Simulation summary

hydroxylated α-Al2O3(0001) with 15.3 bridging OH per nm², reaction O-H* + O-Sn(OH)3* → (O)2Sn(OH)2* + H2O (condensation; following O-H* + SnCl4 → O-SnCl3* + HCl and then O-SnCl3* + H2O → O-SnCl2(OH)* + HCl and then O-SnCl2(OH)* + H2O → O-SnCl(OH)2* + HCl and then O-SnCl(OH)2* + H2O → O-Sn(OH)3* + HCl; the grafted Sn is bonded to one O and two OH of the surface), in-plane supercell area of 1.37 nm²
functional: r2SCAN+rVV10
TS bond length of the new H-O bond: 1.39 Å
TS bond length of the scissile O-H bond: 1.11 Å
TS bond length of the scissile Sn-O bond: 2.12 Å
TS imaginary frequency (lower bound): 201 cm⁻¹

OH-terminated amorphous Ta2O5 (4.7 OH/nm²), reaction O-H* + O-Ti(OiPr)3* → (O)2Ti(OiPr)2* + iPrOH (later ligand exchange; following O-H* + Ti(OiPr)4 → O-Ti(OiPr)3* + iPrOH; the grafted Ti is bonded to two O and one OH of the surface), A = 1.27 nm² per surface cell
functional: r2SCAN+rVV10
remark: one patch of a glass that a learned potential made
transition-state interatomic distance of the H–O bond made in the reaction: 1.24 Å
TS bond length of the O–H bond that is cleaved: 1.21 Å
TS bond length of the Ti–O bond that is cleaved: 2.00 Å
lower bound on the TS imaginary frequency: 849 cm⁻¹

alpha-cristobalite SiO2 (101) surface, single silanol coverage 4.9 /nm², reaction O-Sb(OEt)2* + H → O-Sb(OEt)* + EtOH (ligand's removal by a hydrogen atom; following O-H* + Sb(OEt)3 → O-Sb(OEt)2* + EtOH; the grafted Sb is bonded to one O of the surface), A = 1.63 nm² per surface cell
functional: r2SCAN+rVV10
transition-state interatomic distance of the H–O bond made in the reaction: 1.39 Å
TS bond length of the Sb–O bond that is cleaved: 2.11 Å
lower bound on the TS imaginary frequency: 1189 cm⁻¹

hydroxylated anatase TiO2(001), with 4.7 terminal OH per nm², reaction OH* + N2H4 → NHNH2* + H2O (surface group's replacement), 1.28 nm² cell
functional: r2SCAN+rVV10
transition-state interatomic distance of the H–O bond made in the reaction: 1.15 Å
transition-state interatomic distance of the Ti–N bond made in the reaction: 2.03 Å
TS bond length of the N–H bond that is cleaved: 1.35 Å
TS bond length of the Ti–O bond that is cleaved: 2.37 Å
lower bound on the TS imaginary frequency: 700 cm⁻¹

hydroxylated wurtzite ZnO(0001) surface with a bridging OH density of 5.6 nm⁻², reaction OH* + MeOH → OMe* + H2O (surface group's replacement), A = 1.08 nm² per surface cell
functional: r2SCAN+rVV10
remark: the polar slab has an unscreened field; the saddle may be that of another motion
transition-state interatomic distance of the H–O bond made in the reaction: 1.36 Å
transition-state interatomic distance of the Zn–O bond made in the reaction: 2.04 Å
TS bond length of the O–H bond that is cleaved: 1.09 Å
TS bond length r(Zn–O), shortest of 3 bonds broken in the reaction: 2.00 Å
length of the longest of 3 scissile Zn–O bonds in the TS geometry: 3.28 Å
lower bound on the TS imaginary frequency: 41 cm⁻¹